elemental tantalum (Im-3m, no. 229), (V_Ta–Nb_Ta) defect complex, at the global minimum of its migration energy profile
functional: RPBE
remark: a rival form or path lies close; the same calculation in PBEsol missed its lab check
minimum principal component of the elastic dipole tensor (positive = expansive): -10.1 eV
second-largest principal component of the elastic dipole tensor (positive if the defect expands the lattice): -9.4 eV
largest principal value of the elastic dipole tensor (positive for lattice expansion): -9.4 eV

α-Al2O3 (R-3c), F on O's site next to La on Al's site, in its lowest form at each charge
functional: hybrid DFT (HSE06)
remark: not checked against measurements
lowest of the three principal elastic dipole components, charge +1, Fermi level pinned to the VBM (positive = lattice dilation): 25.3 eV
middle of the three eigenvalues of the elastic dipole P, charge state q = +1, Fermi level pinned at the VBM, P > 0 for expansion: 33.0 eV
maximum principal elastic dipole, charge +1, E_F − E_VBM = 0 (positive for expansion): 34.9 eV

cubic yttrium sesquioxide, (Ge_Y–Ca_Y) defect complex, global-minimum configuration found for each charge state
functional: hybrid DFT (HSE06)
remark: the supercell may bias an open shell's anisotropy; not checked against measurements
lowest of the three principal elastic dipole components, charge +1, Fermi level pinned to the VBM (positive = lattice dilation): -7.2 eV
middle of the three eigenvalues of the elastic dipole P, charge state q = +1, Fermi level pinned at the VBM, P > 0 for expansion: -5.9 eV
maximum principal elastic dipole, charge +1, E_F − E_VBM = 0 (positive for expansion): -2.4 eV

gallium monophosphide, (O_P–Mg_Ga) defect complex, global-minimum configuration found for each charge state
functional: hybrid DFT (HSE06)
remark: not checked against measurements
lowest eigenvalue of the elastic dipole tensor in charge state 0 (positive for lattice expansion): -8.0 eV
intermediate principal elastic dipole component, charge 0 (sign convention: positive = expansive): -8.0 eV
largest principal value of the elastic dipole tensor in charge state 0 (positive for lattice expansion): -6.2 eV

elemental silicon, (S_Si–Au_Si) defect complex, global-minimum configuration found for each charge state
functional: hybrid DFT (HSE06)
lowest eigenvalue of the elastic dipole tensor in charge state 0 (positive for lattice expansion): -4.0 eV
intermediate principal elastic dipole component, charge 0 (sign convention: positive = expansive): 4.2 eV
largest principal value of the elastic dipole tensor in charge state 0 (positive for lattice expansion): 4.8 eV

gallium mononitride, (F_i–Be_Ga) defect complex, global-minimum configuration found for each charge state
functional: DFT (r2SCAN)
remark: not checked against measurements
lowest of the three principal elastic dipole components, charge -1, Fermi level pinned to the VBM (positive = lattice dilation): -2.6 eV
middle of the three eigenvalues of the elastic dipole P, charge state q = -1, Fermi level pinned at the VBM, P > 0 for expansion: -0.8 eV
maximum principal elastic dipole, charge -1, E_F − E_VBM = 0 (positive for expansion): 19.1 eV

gallium monoarsenide, (Zn_Ga–N_As) defect complex, global-minimum configuration found for each charge state
functional: DFT (r2SCAN)
lowest of the three principal elastic dipole components, charge -1, Fermi level pinned to the VBM (positive = lattice dilation): -14.1 eV
middle of the three eigenvalues of the elastic dipole P, charge state q = -1, Fermi level pinned at the VBM, P > 0 for expansion: -14.1 eV
maximum principal elastic dipole, charge -1, E_F − E_VBM = 0 (positive for expansion): -12.9 eV

hafnium zirconate (Pc, no. 7), (Ga_Hf–C_O) defect complex, ordered alloy, ground-state structure in each charge state
functional: hybrid DFT (HSE06)
remark: not checked against measurements
lowest of the three principal elastic dipole components, charge +1, Fermi level pinned to the VBM (positive = lattice dilation): -2.2 eV
middle of the three eigenvalues of the elastic dipole P, charge state q = +1, Fermi level pinned at the VBM, P > 0 for expansion: 5.4 eV
maximum principal elastic dipole, charge +1, E_F − E_VBM = 0 (positive for expansion): 10.7 eV

monoclinic hafnium(IV) oxide (P2_1/c, no. 14), (Ti_Hf–Si_Hf) defect complex, global-minimum configuration found for each charge state
functional: DFT (r2SCAN)
remark: the spin is unsure; not checked against measurements
lowest of the three principal elastic dipole components, charge -2, Fermi level pinned to the VBM (positive = lattice dilation): -5.0 eV
middle of the three eigenvalues of the elastic dipole P, charge state q = -2, Fermi level pinned at the VBM, P > 0 for expansion: 2.9 eV
maximum principal elastic dipole, charge -2, E_F − E_VBM = 0 (positive for expansion): 10.4 eV

monoclinic zirconium(IV) oxide (P2_1/c, no. 14), (Y_Zr–Ta_Zr) defect complex, global-minimum configuration found for each charge state
functional: hybrid DFT (HSE06)
remark: the supercell may bias an open shell's anisotropy; not checked against measurements
lowest of the three principal elastic dipole components, charge -1, Fermi level pinned to the VBM (positive = lattice dilation): 1.9 eV
middle of the three eigenvalues of the elastic dipole P, charge state q = -1, Fermi level pinned at the VBM, P > 0 for expansion: 4.4 eV
maximum principal elastic dipole, charge -1, E_F − E_VBM = 0 (positive for expansion): 7.8 eV

alpha-quartz SiO2 (P3221), F on O's site next to S on O's site, in its lowest form at each charge
functional: DD-r²SCAN
remark: not checked against measurements
lowest of the three principal elastic dipole components, charge -1, Fermi level pinned to the VBM (positive = lattice dilation): -4.2 eV
middle of the three eigenvalues of the elastic dipole P, charge state q = -1, Fermi level pinned at the VBM, P > 0 for expansion: 4.2 eV
maximum principal elastic dipole, charge -1, E_F − E_VBM = 0 (positive for expansion): 12.7 eV

cubic BAs (F-43m), interstitial Si, in the lowest form on its migration path
functional: hybrid DFT (HSE06)
remark: a rival form or path lies close; not checked against measurements
lowest eigenvalue of the elastic dipole tensor in charge state 0 (positive for lattice expansion): 15.4 eV
intermediate principal elastic dipole component, charge 0 (sign convention: positive = expansive): 20.6 eV
largest principal value of the elastic dipole tensor in charge state 0 (positive for lattice expansion): 38.7 eV

aluminium nitride, (V_Al–Sc_Al) defect complex, global-minimum configuration found for each charge state
functional: DFT (r2SCAN)
remark: not checked against measurements
lowest of the three principal elastic dipole components, charge -3, Fermi level pinned to the VBM (positive = lattice dilation): -14.6 eV
middle of the three eigenvalues of the elastic dipole P, charge state q = -3, Fermi level pinned at the VBM, P > 0 for expansion: 32.6 eV
maximum principal elastic dipole, charge -3, E_F − E_VBM = 0 (positive for expansion): 35.1 eV

zinc monoxide, (Na_Zn–Ag_Zn) defect complex, global-minimum configuration found for each charge state
functional: DFT (r2SCAN)
remark: a doubtful electronic state; not checked against measurements
lowest eigenvalue of the elastic dipole tensor in charge state 0 (positive for lattice expansion): 7.7 eV
intermediate principal elastic dipole component, charge 0 (sign convention: positive = expansive): 8.8 eV
largest principal value of the elastic dipole tensor in charge state 0 (positive for lattice expansion): 11.8 eV

4H-carborundum (P6_3mc, no. 186), vanadium substitutional on Si complexed with a P substitutional on Si, global-minimum configuration found for each charge state
functional: DFT (r2SCAN)
remark: not checked against measurements
lowest eigenvalue of the elastic dipole tensor in charge state 0 (positive for lattice expansion): 1.4 eV
intermediate principal elastic dipole component, charge 0 (sign convention: positive = expansive): 4.8 eV
largest principal value of the elastic dipole tensor in charge state 0 (positive for lattice expansion): 7.5 eV

cubic diamond (carbon), (Si_C–Mg_C) defect complex, global-minimum configuration found for each charge state
functional: DFT (r2SCAN)
lowest of the three principal elastic dipole components, charge -1, Fermi level pinned to the VBM (positive = lattice dilation): 33.6 eV
middle of the three eigenvalues of the elastic dipole P, charge state q = -1, Fermi level pinned at the VBM, P > 0 for expansion: 53.8 eV
maximum principal elastic dipole, charge -1, E_F − E_VBM = 0 (positive for expansion): 55.9 eV

bixbyite diindium trioxide (Ia-3, no. 206), (Sn_In–N_O) defect complex, global-minimum configuration found for each charge state
functional: hybrid DFT (HSE06)
remark: the pair may not be bound; not checked against measurements
lowest of the three principal elastic dipole components, charge +2, Fermi level pinned to the VBM (positive = lattice dilation): -5.0 eV
middle of the three eigenvalues of the elastic dipole P, charge state q = +2, Fermi level pinned at the VBM, P > 0 for expansion: 1.6 eV
maximum principal elastic dipole, charge +2, E_F − E_VBM = 0 (positive for expansion): 8.3 eV

wurtzite beryllium monoxide (P6_3mc, no. 186), (V_Be–Li_Be) defect complex, global-minimum configuration found for each charge state
functional: DD-r²SCAN
remark: the pair may not be bound; not checked against measurements
lowest of the three principal elastic dipole components, charge -2, Fermi level pinned to the VBM (positive = lattice dilation): -1.1 eV
middle of the three eigenvalues of the elastic dipole P, charge state q = -2, Fermi level pinned at the VBM, P > 0 for expansion: 20.7 eV
maximum principal elastic dipole, charge -2, E_F − E_VBM = 0 (positive for expansion): 20.9 eV

magnesium monoxide, (V_Mg–Sc_Mg) defect complex, global-minimum configuration found for each charge state
functional: DD-r²SCAN
remark: the supercell may bias an open shell's anisotropy; not checked against measurements
lowest eigenvalue of the elastic dipole tensor in charge state 0 (positive for lattice expansion): 4.2 eV
intermediate principal elastic dipole component, charge 0 (sign convention: positive = expansive): 6.7 eV
largest principal value of the elastic dipole tensor in charge state 0 (positive for lattice expansion): 7.5 eV

gallium(III) antimonide, (H_i–V_Sb) defect complex, global-minimum configuration found for each charge state
functional: hybrid DFT (HSE06)
remark: not checked against measurements
lowest of the three principal elastic dipole components, charge +2, Fermi level pinned to the VBM (positive = lattice dilation): 5.8 eV
middle of the three eigenvalues of the elastic dipole P, charge state q = +2, Fermi level pinned at the VBM, P > 0 for expansion: 6.7 eV
maximum principal elastic dipole, charge +2, E_F − E_VBM = 0 (positive for expansion): 6.7 eV

zinc-blende ZnS (F-43m), Ag on Zn's site next to Al on Zn's site, in its lowest form at each charge
functional: DFT (r2SCAN)
remark: not checked against measurements
lowest eigenvalue of the elastic dipole tensor in charge state 0 (positive for lattice expansion): 3.6 eV
intermediate principal elastic dipole component, charge 0 (sign convention: positive = expansive): 3.8 eV
largest principal value of the elastic dipole tensor in charge state 0 (positive for lattice expansion): 4.1 eV

germanium, (V_Ge–Sb_Ge) defect complex, global-minimum configuration found for each charge state
functional: DFT (r2SCAN)
lowest eigenvalue of the elastic dipole tensor in charge state 0 (positive for lattice expansion): -11.5 eV
intermediate principal elastic dipole component, charge 0 (sign convention: positive = expansive): -2.3 eV
largest principal value of the elastic dipole tensor in charge state 0 (positive for lattice expansion): 2.5 eV